Task: estimate the r²SCAN result for Al3Mn [No. 164].
Answer: modulus of elasticity in shear 69 GPa and Young's modulus E 168 GPa

Q: What does r²SCAN give for Al2Cu5Pt [No. 115]?
A: The modulus of elasticity in shear is 51 GPa and the Young's modulus E is 138 GPa.

Q: What does r2SCAN+rVV10 give for CuIn2AsTe2 [Cc]?
A: The modulus of elasticity in shear is 23 GPa and the Young's modulus E is 60 GPa.

Task: estimate the r2SCAN+U result for FeMn7Cu8O16 [No. 2].
Answer: modulus of elasticity in shear 46 GPa and Young's modulus E 124 GPa

Q: What does r²SCAN give for Ti3Y2O9 [No. 62]?
A: The modulus of elasticity in shear is 91 GPa and the Young's modulus E is 232 GPa.

Task: estimate the r2SCAN+rVV10 result for Sc6O5 [C2/m].
Answer: modulus of elasticity in shear 87 GPa and Young's modulus E 223 GPa

Q: What does r2SCAN+rVV10 give for CuCd2AlTe4 [I-42m]?
A: The modulus of elasticity in shear is 18 GPa and the Young's modulus E is 49 GPa.

Q: What does r²SCAN give for MoCrSr2O6 [No. 87]?
A: The modulus of elasticity in shear is 94 GPa and the Young's modulus E is 240 GPa.